DFT results

Q: What does HSE06 (relaxed in HSE06) give for F occupying the oxygen site in underdense a-InGaZnO4 (ρ = 4.75 g cm⁻³) (O site, original bond lengths 1.82 Å (Ga), 2.07 Å (In), 2.17 Å (In)) (remark: a learned potential made the glass; not checked against measurements; one site in one model)?
A: The (+/-) CTL below the CBM is 0.12 eV.